Y2Be2O5 (Pc) | r2SCAN | net spin moment: 0.00 μ_B/atom
VFe2BeB4 (Pmmm) | PBE | net spin moment: 0.26 μ_B/atom
stannite Cu2CdSnSe4 | r2SCAN+rVV10 | net spin moment: 0.00 μ_B/atom
Ba2GdBiO6 (P21/c, #14) | PBE | net spin moment: 0.00 μ_B/atom
RbPF6 (R-3m, #166) | PBE | net spin moment: 0.00 μ_B/atom
Eu2HfO4Cl2 (I4/mmm, #139) | r2SCAN (remark: the magnetic order is undecided) | net spin moment: 0.00 μ_B/atom
TlSnSbSe3 (P3m1, #156) | r2SCAN+rVV10 | net spin moment: 0.00 μ_B/atom
AcBN2 (R-3c) | r2SCAN+rVV10 | net spin moment: 0.00 μ_B/atom
Rb2SiBrF5 (P4/nmm, #129) | r2SCAN+rVV10 | net spin moment: 0.00 μ_B/atom
OsN2 (Pnnm) | PBE | net spin moment: 0.00 μ_B/atom
Li2WO4-IV | r2SCAN+rVV10 | net spin moment: 0.00 μ_B/atom
Nb3C2N (P-3m1, #164) | r2SCAN | net spin moment: 0.00 μ_B/atom